TaNbRu2 in P4/mmm, (110) surface, 6.5 Å film; PBE; surface energy: 2.35 J/m2
Ta3Ge2Si4 (001) surface in C2, 13.3 Å thick film; r²SCAN+rVV10 (remark: doubtful: it includes the strain energy of another functional's geometry); surface energy: 2.42 J/m2
CaAg (001) surface in Cmcm, 18.3 Å thick film; LDA (remark: doubtful: it includes the strain energy of another functional's geometry); surface energy: 0.86 J/m2
TaW in Cmmm, (100) surface, 4.8 Å film; AM05 (remark: doubtful: it includes the strain energy of another functional's geometry); surface energy: 3.72 J/m2
ordered Cd0.5Zn0.5Se (11-20) surface in P3m1, 8.3 Å thick film; PET-OMat-S (machine-learned potential); surface energy: 0.20 J/m2
Cs2O (11-20) surface in R-3m, 10.7 Å thick film; revPBE (remark: doubtful: it includes the strain energy of another functional's geometry); surface energy: 0.10 J/m2
TiNbO4 (100) surface in Cmmm, 13.2 Å thick film; r2SCAN (remark: doubtful: it includes the strain energy of another functional's geometry); surface energy: 0.69 J/m2
GeSc2SeTe3 (100) surface in Imm2, 5.7 Å thick film; MACE-MPA-0 (machine-learned potential); surface energy: 0.13 J/m2
KAuS in Cmcm, (100) surface, 15.7 Å film; r2SCAN; surface energy: 0.23 J/m2
KAlMo2O8 (10-10) surface in P-3m1, 9.7 Å thick film; MACE-MPA-0 (machine-learned potential); surface energy: 1.64 J/m2
L10 PdPt (101) surface, 11.4 Å thick film; PET-MAD-S 1.6 (machine-learned potential); surface energy: 1.64 J/m2
In2AlP2As (010) surface in Cm, 6.2 Å thick film; PBE+D3 (remark: doubtful: it includes the strain energy of another functional's geometry); surface energy: 0.86 J/m2
rock-salt MgO (110) surface, 11.9 Å thick film; r²SCAN+rVV10; surface energy: 2.67 J/m2; vs experiment: MgO (Fm-3m): mean surface energy = 1 J/m² (298 K, in vacuum)
Mg4Ni3 in C2/m, (001) surface, 10.7 Å film; r2SCAN; surface energy: 0.93 J/m2
MoCrAl in I4mm, (110) surface, 10.8 Å film; SevenNet-l3i5 (machine-learned potential); surface energy: 1.94 J/m2
TiSiC2 in R3m, (11-20) surface, 9.5 Å film; PET-MAD-S 1.6+D3(BJ) (machine-learned potential); surface energy: 2.34 J/m2